Simulation summary

According to HSE06, Li3PaBr2Cl6 in C2/m has a calculated band gap of 2.61 eV.
According to HSE06, ScPoI in #59 has a calculated band gap of 1.01 eV.
According to r²SCAN, Sr3Al2SnO9 in P-3m1 has a calculated band gap of 0.00 eV.
At the HSE06 level, USbAs in #129 shows a calculated band gap of 0.00 eV.
At the HSE06 level, Sr3Fe2MoO9 in #12 shows a calculated band gap of 2.32 eV.
According to HSE06, Sc6Se2S in P21/c has a calculated band gap of 0.00 eV.
According to HSE06, Rb2VBrCl6 in C2 has a calculated band gap of 2.48 eV.
According to HSE06, CaAl2Si3O10·3H2O in #9 has a calculated band gap of 6.93 eV.
At the HSE06 level, PdAuS2 in #166 shows a calculated band gap of 0.00 eV.
At the HSE06 level, Rb6AlSb3 in #11 shows a calculated band gap of 0.93 eV.
According to HSE06, CeSe2Br2 in #12 has a calculated band gap of 1.43 eV.
According to HSE06, CuInHfS3 in P21/m has a calculated band gap of 1.44 eV.